m-HfO2, S–Ti defect pair (S_O–Ti_Hf), charge +2, on the O site with 3 Hf at 2.04 to 2.14 Å, atom: S with 1 O at 1.68 Å, 1 Ti at 2.33 Å and 5 Hf at 2.71 to 3.33 Å, part of the defect by PBEsol ΔSCF on r2SCAN geometries (remark: such values missed their lab check, which had only other elements) → S 2p BE shift referenced to the sulfur-on-oxygen defect with charge 0 2.92 eV